Computed values

HSE06 predicts that the Hf_Nb defect in chromium titanium niobium nitride CrTi2NbN4 in P2/m (1 in 4) (remark: doubtful: it includes the strain energy of another functional's geometry) has an energy of substitution of -1.8 eV.